Calculated properties

| compound | symmetry | system | method | remark | highest Γ-point phonon frequency [cm-1] |
|---|---|---|---|---|---|
| trigonal Mn$_2$O$_6$Zr | No. 162 | at 10 GPa | r²SCAN | not the ground state; without LO-TO splitting | 810 |
| Ca3LaFe4C4 | I4mm | -1.5% biaxial strain in the (100) plane | HSE | without LO-TO splitting | 721 |
| rhombohedral CrMo$_3$Ru$_2$ | No. 166 | +2.4% biaxial strain in the (11-20) plane, other dimensions held | r²SCAN | without LO-TO splitting | 353 |
| TiNbZn2 | P4/mmm | +2% uniaxial strain along [100], other dimensions held | HSE12 | without LO-TO splitting | 283 |
| BaCa3Zn2 | P4mm | on the lattice of BaSr3Zn2 | GGA-PBEsol | without LO-TO splitting | 141 |
| ZrSi2Ge | I4/mmm | - | PET-OMAD-S (machine-learned potential) | without LO-TO splitting | 269 |
| tetragonal CuInNi$_2$ | No. 123 | - | SevenNet-0 (machine-learned potential) | without LO-TO splitting | 233 |
| orthorhombic B$_4$Ga$_2$N$_3$P$_3$ | No. 21 | - | GGA-PBEsol | without LO-TO splitting | 867 |